Crystal  Space group  Theory  Result
EuCaTe2  R-3m  r²SCAN+rVV10  absorption of a small sphere in water (400 to 700 nm) 2.7 μm²/μm³; absorption of a small sphere in water (700 to 1350 nm) 2.3 μm²/μm³
RbCrUO9N  P21/c  DFT-r2SCAN  formation energy -1.97 eV/atom
Cu3AsF12  Im-3m  DFT-r2SCAN  formation energy -1.90 eV/atom
Ba4Bi2O  I4/mmm  GW (G₀W₀@r²SCAN)  calculated band gap 1.38 eV
ZrCs2Br2F4  I4/mmm  r²SCAN+rVV10 shifted to the HSE06 gap  refractive index at 589 nm (across c) 1.64; refractive index at 589 nm (along c) 1.75
ordered Sc2Te2.5S0.5  C2/m  r²SCAN+rVV10  states at the Fermi level 0.19 per eV per atom
Pb5O4(SO4)  P21/c  DFT-r2SCAN  r2SCAN gap without the coupling 2.91 eV
Sn7Cu2La3  Cmmm  DFT-r2SCAN  field gradient Vzz (Cu) 0.44 ×10²¹ V/m²; field gradient's asymmetry (Cu) 0.16; quadrupole coupling size (Cu) 2.33 MHz; highest NQR line (Cu) 1.17 MHz